{"compound": "Sc4PdZn2In", "space_group": "No. 166", "method": "DFT (r2SCAN)", "resistivity times mean free path along worst axis [×10⁻¹⁶ Ω m²]": 16.6}
{"compound": "Mg5Zn3In3", "space_group": "P1", "method": "DFT (r2SCAN)", "resistivity times mean free path along worst axis [×10⁻¹⁶ Ω m²]": 14.1}
{"compound": "Mg3HfZr", "space_group": "No. 186", "method": "DFT (r2SCAN)", "resistivity times mean free path along worst axis [×10⁻¹⁶ Ω m²]": 32.4}
{"compound": "NpAgSb2", "space_group": "No. 129", "method": "DFT (r2SCAN)", "resistivity times mean free path along worst axis [×10⁻¹⁶ Ω m²]": 448}